First-principles data

r2SCAN meta-GGA run on SrCaLu2O5 (space group #11) finished: density ρ = 7.31 g/cm^3, cohesive energy = 6.49 eV/atom
r2SCAN meta-GGA run on Ba3IrO6 (space group P21/c) finished: density ρ = 6.91 g/cm^3, formation energy ΔEcp relative to the most competing phases = 9 meV per atom, cohesive energy = 5.25 eV/atom
r2SCAN+rVV10 run on Cs4CaCr3I12 (space group #204) finished: density ρ = 4.74 g/cm^3, formation energy ΔEcp relative to the most competing phases = 26 meV per atom, cohesive energy = 2.96 eV/atom
r2SCAN meta-GGA run on Pd3AgGe (space group #129) finished: density ρ = 10.21 g/cm^3, formation energy ΔEcp relative to the most competing phases = 25 meV per atom, cohesive energy = 4.15 eV/atom, electronic density of states at the Fermi level N(EF) = 0.28 per eV per atom